We ran TASK on r²SCAN geometries on SiGe (F-43m) with P on 1.56% of the Ge sites (3.7×10²⁰ cm⁻³) (ordered alloy, periodic array of neutral dopants, at the undoped r2SCAN lattice, no spin-orbit coupling) (remark: the same calculation in HSE06 missed its lab check) and found that its rigid-band electron optical effective mass of the undoped host at equal carrier density is 0.323 m0 and its unscreened Drude plasma frequency of the pure host with equivalent rigid-band electron doping is 1.25 eV.
When interstitial hydrogen next to a silicon dopant on a zirconium site in monoclinic zirconium dioxide (charge -1, C1 symmetry, local vibrational mode: the 5th highest of 6, a bend or wag of H across its bond to Si) is calculated with r2SCAN, the Δω<sub>harm</sub> (²⁸Si→³⁰Si at defect Si) is -1.6 1/cm.
When the band of the O-H stretch of hydrogen-bonded OH bonded to Si (one mode per cell) at the reacting site after the step O-H* + Ru(EtCp)(dmpd) → O-Ru(EtCp)* + Hdmpd (dmpd = 2,4-dimethylpentadienyl) on α-cristobalite SiO<sub>2</sub>(101) with a single-silanol density of 4.9 nm⁻² (cell area 1.6 nm²) is calculated with r²SCAN+rVV10 (remark: the product may have lower forms), the average length of the stretching bonds is 0.978 Å, the Cartesian spring constant between the bonded atoms along the internuclear axis is 42.9 eV/Å² and the H-bond length d(H···O) is 2.04 Å.
When EtSH adsorbed on a free monolayer of WSe2 (molecular adsorption, coverage 0.66 nm⁻²) is calculated with r²SCAN+rVV10, the sum of the net atomic Bader charges over the adsorbate is -0.01 e and the adsorbate-induced shift of the vacuum level is 0.06 eV.
When the ligand transfer F* + HCl → Cl* + HF, which hands Cl to a top La atom (originally bonded to 9 F) on LaF<sub>3</sub>(0001) surface (1.33 nm² surface cell) is calculated with rev-vdW-DF2//r²SCAN+rVV10 (remark: r2SCAN+rVV10 missed its lab check on barriers), the activation energy from the adsorbed state is 0.20 eV, the TS energy relative to separated reactants is -0.29 eV, the backward barrier from the adsorbed product state is 0.29 eV and the effective activation energy E<sub>a</sub>,eff (largest uphill climb from any state to a later one, desorption included) is 0.47 eV.
When the Mo(C<sub>2</sub>H<sub>4</sub>)Br<sub>3</sub>* fragmentation step giving MoBr<sub>3</sub>* + C<sub>2</sub>H<sub>4</sub>* on an Mo(110) slab is calculated with optB88-vdW//rev-vdW-DF2 (remark: the same calculation in rev-vdW-DF2 missed its lab check; a lower path, on which other bonds change too, may exist; a reactant or product has no intact minimum; further bonds break past the saddle), the activation energy from the adsorbed reactant is 0.85 eV.
We ran HSE06 (partly with r²SCAN force constants) + T-matrix and Boltzmann transport on interstitial gold in diamond-cubic germanium (charge state +1, free-carrier scattering neglected, defect concentration 1 × 10²⁰ cm⁻³) (remark: the same calculation in r2SCAN missed its lab check on dopants that give free carriers; rough, as an atom is too loosely held to be harmonic) and found that its average phonon-defect scattering rate at 0.5 THz due to force-constant changes only is 0.038 ns⁻¹, its average phonon-defect scattering rate at 1 THz due to force-constant changes only is 0.74 ns⁻¹, its average phonon-defect scattering rate at 1.5 THz due to force-constant changes only is 13 ns⁻¹, its average phonon-defect scattering rate at 2 THz due to force-constant changes only is 81 ns⁻¹, its average phonon-defect scattering rate at 3 THz due to force-constant changes only is 72 ns⁻¹ and its average phonon-defect scattering rate at 4 THz due to force-constant changes only is 97 ns⁻¹.
When the removal of one surface atom as AlF(g) on F-covered Al(111) at a coverage of 29.0 F atoms/nm², starting from the clean surface (0.83 nm² surface cell) is calculated with RPBE//r²SCAN+rVV10 (remark: not checked against measurements; a rebuilt layer, which a real surface needn't reach; an upper bound), the E<sub>removal</sub> (easiest site found, any ligands from the surface) is 4.20 eV.
When SiCl<sub>2</sub>F<sub>2</sub> on the silicon-terminated IrSi(011) surface, Miller index referred to axes b < a < c is calculated with rev-vdW-DF2 (remark: this method missed its lab check on binding energies), the free energy of adsorption with harmonic vibrational contributions at 200 °C and 10 Pa is 0.83 eV, the free energy of adsorption with harmonic vibrational contributions at 300 °C and 10 Pa is 1.06 eV and the free energy of adsorption with harmonic vibrational contributions at 400 °C and 10 Pa is 1.29 eV.
When an isolated system of one neutral manganese atom and one neutral ruthenium atom (lowest-energy electronic solution found, vs. two non-interacting atoms) is calculated with scalar-relativistic MP2 (remark: not checked against measurements), the pair interaction energy at an interatomic distance of 0.3 Å is 7242.2 eV, the pair interaction energy at an interatomic distance of 0.35 Å is 4847.1 eV, the pair interaction energy at an interatomic distance of 0.4 Å is 3379.0 eV, the pair interaction energy at an interatomic distance of 0.45 Å is 2417.0 eV, the pair interaction energy at an interatomic distance of 0.5 Å is 1771.7 eV and the pair interaction energy at an interatomic distance of 0.7 Å is 532.2 eV.
We ran r2SCAN on the F_O defect in a-In-Ga-Zn-O with a cation ratio of In:Ga:Zn = 2:1:3 (site-averaged) (remark: a learned potential made the glass; not checked against measurements; some of its traps are shallow in r2SCAN, and may ionise in a larger cell) and found that its (+/−) charge transition level below the CBM is -1.14 eV.
We ran r²SCAN on r²SCAN+rVV10 geometries on a vacuum-separated Hf<sub>0.5</sub>Zr<sub>0.5</sub>O<sub>2</sub> (011) slab containing 8 cation planes and constructed from the non-centrosymmetric orthorhombic structure (space group Pca2_1) ([001] polar axis, alternating Hf/Zr cation planes, F⁻ adsorption on the positive face and F-for-O substitution on the negative face, 1 of each per 75 Å² (1×2) cell) (remark: not checked against measurements; includes the effect of the field from its faces' net charge) and found that its surface excess energy per unit area, averaged over the top and bottom surfaces and referenced to the crystal and free HF and H<sub>2</sub>O at 0 K is 1.289 J/m2 and its E<sub>rel</sub> w.r.t. bulk monoclinic P21/c, HF(g) and H<sub>2</sub>O(g) at 0 K is 431.5 meV per cation.
When an isolated system of one neutral boron atom and one neutral strontium atom (lowest-energy electronic solution found, vs. two non-interacting atoms) is calculated with scalar-relativistic r²SCAN (remark: not checked against measurements), the pair interaction energy at an interatomic distance of 0.9 Å is 68.03 eV, the pair interaction energy at an interatomic distance of 1 Å is 43.25 eV, the pair interaction energy at an interatomic distance of 1.1 Å is 27.69 eV, the pair interaction energy at an interatomic distance of 1.2 Å is 18.02 eV, the pair interaction energy at an interatomic distance of 1.3 Å is 11.98 eV and the pair interaction energy at an interatomic distance of 1.4 Å is 8.092 eV.
We ran r²SCAN+rVV10 on the reaction Ru(cymene)(chd) → C16H21Ru* + H* (by C-H scission; Ru(cymene)(chd) = (1,3-cyclohexadiene)(p-cymene)ruthenium) at a full inhibitor layer of acetylacetone (enol) (bound by Hacac → C5H7O2* + ½ H2; 2.5 per nm²) on clean Ru(0001) surface (1.57 nm² supercell) (remark: the inhibitors move aside, over an unknown barrier) and found that its Bader charge on the reacting Ru atom in the transition state is 0.10 e, its Bader charge on the reacting C atom in the transition state is -0.24 e and its Bader charge on the reacting H atom in the transition state is -0.03 e.
When interstitial H in non-crystalline In-Zn oxide of metal ratio In:Zn = 2:1 (sample #8, 168 atoms) is calculated with HISS (remark: a learned potential made the glass; not checked against measurements; corrected for the glass's own relaxation), the E<sub>c</sub> − E(+1/-1) between the ground-state sites of the two charge states (q = -1: hydride only) is -1.05 eV and the energy separation E<sub>C</sub> − E<sub>T</sub> for the +1/-1 transition between the lowest-energy sites of the two charge states is -0.81 eV.
We ran LAK on r²SCAN geometries on an O atom (bonded to 3 In and 1 Ga; 3.43 Å from the defect) at interstitial H (charge +1; as a hydroxyl; nearest metals Zn at 2.4 Å, Ga at 2.5 Å, In at 2.6 Å, In at 2.9 Å and Ga at 3.0 Å) in amorphous phase of In-Ga-Zn-O with 3:2:1 cation stoichiometry (remark: such values missed their lab check; a learned potential made the glass) and found that its C_Q (e²qQ/h) of ¹⁷O is -2.32 MHz.